Relaxed structures from a DFT study of the reaction Si2H6* + Cl* → SiH3SiH2* + HCl* on Ir(111) precovered with 7.8 Cl per nm²

They can include metastable forms and reference structures, such as a clean host or a free molecule. Learned potentials proposed many of the starting structures, and made any amorphous part.

A slab (Cl8Ir96), relaxed in rev-vdW-DF2 with the first 64 atoms held:
104
Lattice="10.9144 0 0 -5.4572 9.4522 0 0 0 30" pbc="T T F"
Ir 1.364 0.788 6
Ir 4.093 0.788 6
Ir 6.822 0.788 6
Ir 9.55 0.788 6
Ir 0 3.151 6
Ir 2.729 3.151 6
Ir 5.457 3.151 6
Ir 8.186 3.151 6
Ir -1.364 5.514 6
Ir 1.364 5.514 6
Ir 4.093 5.514 6
Ir 6.822 5.514 6
Ir -2.729 7.877 6
Ir 0 7.877 6
Ir 2.729 7.877 6
Ir 5.457 7.877 6
Ir 0 0 8.228
Ir 2.729 0 8.228
Ir 5.457 0 8.228
Ir 8.186 0 8.228
Ir -1.364 2.363 8.228
Ir 1.364 2.363 8.228
Ir 4.093 2.363 8.228
Ir 6.822 2.363 8.228
Ir -2.729 4.726 8.228
Ir 0 4.726 8.228
Ir 2.729 4.726 8.228
Ir 5.457 4.726 8.228
Ir -4.093 7.089 8.228
Ir -1.364 7.089 8.228
Ir 1.364 7.089 8.228
Ir 4.093 7.089 8.228
Ir 0 1.575 10.456
Ir 2.729 1.575 10.456
Ir 5.457 1.575 10.456
Ir 8.186 1.575 10.456
Ir -1.364 3.938 10.456
Ir 1.364 3.938 10.456
Ir 4.093 3.938 10.456
Ir 6.822 3.938 10.456
Ir -2.729 6.301 10.456
Ir 0 6.301 10.456
Ir 2.729 6.301 10.456
Ir 5.457 6.301 10.456
Ir -4.093 8.665 10.456
Ir -1.364 8.665 10.456
Ir 1.364 8.665 10.456
Ir 4.093 8.665 10.456
Ir 1.364 0.788 12.684
Ir 4.093 0.788 12.684
Ir 6.822 0.788 12.684
Ir 9.55 0.788 12.684
Ir 0 3.151 12.684
Ir 2.729 3.151 12.684
Ir 5.457 3.151 12.684
Ir 8.186 3.151 12.684
Ir -1.364 5.514 12.684
Ir 1.364 5.514 12.684
Ir 4.093 5.514 12.684
Ir 6.822 5.514 12.684
Ir -2.729 7.877 12.684
Ir 0 7.877 12.684
Ir 2.729 7.877 12.684
Ir 5.457 7.877 12.684
Ir 2.736 0.013 14.895
Ir 4.114 2.347 14.919
Ir -1.36 2.356 14.869
Ir 1.372 2.367 14.868
Ir 6.832 2.364 14.922
Ir -2.714 4.736 14.913
Ir 2.728 4.74 14.912
Ir 5.457 4.72 14.868
Ir -4.092 7.086 14.879
Ir -1.34 7.075 14.905
Ir -5.446 9.431 14.918
Ir 0.003 9.432 14.913
Ir 0.02 4.723 14.958
Ir 1.382 7.089 14.983
Ir 4.095 7.089 14.962
Ir 2.74 9.444 14.951
Ir 0.019 1.552 17.021
Ir 4.113 3.919 17.029
Ir -2.701 6.282 17.037
Ir 2.731 1.581 17.091
Ir 5.46 1.563 17.121
Ir 8.238 1.597 17.075
Ir -1.346 3.915 17.092
Ir 1.371 3.904 17.092
Ir 6.794 3.936 17.07
Ir 5.475 6.275 17.081
Ir -4.093 8.676 17.057
Ir -1.36 8.675 17.053
Ir 1.357 8.673 17.127
Ir 0.005 6.278 17.165
Ir 2.752 6.284 17.158
Ir 4.122 8.662 17.15
Cl -2.767 8.072 19.008
Cl 1.946 2.618 19.137
Cl 8.993 2.748 19.134
Cl 6.242 5.112 19.123
Cl 6.153 0.414 19.162
Cl 2.965 5.945 19.42
Cl 4.41 8.881 19.433
Cl -0.202 6.141 19.46
